Simulation summary

compound	symmetry	system	theory	remark	γ_surf [J/m2]
(001) KNaRu2O6 surface	C2/c	13.7 Å film	PBEsol	not the ground state	0.33
(11-20) FeNi6 surface	R-3	9.8 Å film	r2SCAN	-	2.63